First-principles data

Crystal  Functional  Remark  Thermochemical threshold energy at 0 K [eV]
MoCl5 + F⁺ + 2e⁻ channel in the electron ionization of gas-phase MoFCl5  CCSD(T)//ωB97X-D3(BJ)  not checked against measurements; some of this molecule's thresholds have a large triples correction  20.13